perovskite BaZrO3 with 1 Al and 1 Ta both substituting for Zr per 8 formula units, lowest arrangement found, stress-free, space group Pm-3m, pseudocubic axes a ≤ b ≤ c
functional: PBEsol on r2SCAN+rVV10 geometries
remark: not checked against measurements
average Born effective charge of Ba along the a axis: 2.76 e
mean Born charge of barium in the b direction: 2.76 e
avg. Ba Born effective charge (BEC, cc component): 2.76 e
average Born effective charge of Zr along the a axis: 6.07 e
mean Born charge of zirconium in the b direction: 6.07 e
avg. Zr Born effective charge (BEC, cc component): 6.07 e

8-formula-unit BaZrO3 perovskite supercell with 1 In substituted for Zr and 1 F for O, lowest arrangement found, stress-free, space group Pm, pseudocubic axes a ≤ b ≤ c
functional: PBEsol on r2SCAN+rVV10 geometries
remark: not checked against measurements; its symmetry isn't settled
average Born effective charge of Ba along the a axis: 2.69 e
mean Born charge of barium in the b direction: 2.75 e
avg. Ba Born effective charge (BEC, cc component): 2.78 e
average Born effective charge of Zr along the a axis: 5.97 e
mean Born charge of zirconium in the b direction: 5.98 e
avg. Zr Born effective charge (BEC, cc component): 5.79 e

perovskite BaTiO3 with 1 Zn for Ti and 2 Ta for Ti in 8 formula units, lowest arrangement found, stress-free, space group Cm, pseudocubic axes a ≤ b ≤ c
functional: PBEsol on r2SCAN+rVV10 geometries
remark: not checked against measurements
average Born effective charge of Ba along the a axis: 2.80 e
mean Born charge of barium in the b direction: 2.82 e
avg. Ba Born effective charge (BEC, cc component): 2.82 e
average Born effective charge of Zn along the a axis: 3.06 e
mean Born charge of zinc in the b direction: 2.93 e
avg. Zn Born effective charge (BEC, cc component): 2.93 e

rock-salt SrO with 4 Ba for Sr in 16 formula units, one quasi-random cell, stress-free, space group P1, pseudocubic axes a ≤ b ≤ c
functional: PBEsol on r2SCAN+rVV10 geometries
remark: not checked against measurements
average Born effective charge of Ba along the a axis: 2.71 e
mean Born charge of barium in the b direction: 2.72 e
avg. Ba Born effective charge (BEC, cc component): 2.82 e
average Born effective charge of Sr along the a axis: 2.47 e
mean Born charge of strontium in the b direction: 2.47 e
avg. Sr Born effective charge (BEC, cc component): 2.45 e

8-formula-unit BaTiO3 perovskite supercell with 1 La substituted for Ba and 1 N for O, lowest arrangement found, stress-free, space group Cm, pseudocubic axes a ≤ b ≤ c
functional: PBEsol on r2SCAN+rVV10 geometries
remark: not checked against measurements
average Born effective charge of Ba along the a axis: 2.80 e
mean Born charge of barium in the b direction: 2.80 e
avg. Ba Born effective charge (BEC, cc component): 2.83 e
average Born effective charge of La along the a axis: 4.31 e
mean Born charge of lanthanum in the b direction: 4.31 e
avg. La Born effective charge (BEC, cc component): 3.94 e

rock-salt BaO with 1 Ca for Ba in 16 formula units, stress-free, space group R3m, pseudocubic axes a ≤ b ≤ c
functional: PBEsol on r2SCAN+rVV10 geometries
remark: not checked against measurements
average Born effective charge of Ba along the a axis: 2.76 e
mean Born charge of barium in the b direction: 2.76 e
avg. Ba Born effective charge (BEC, cc component): 2.76 e
average Born effective charge of Ca along the a axis: 2.34 e
mean Born charge of calcium in the b direction: 2.34 e
avg. Ca Born effective charge (BEC, cc component): 2.34 e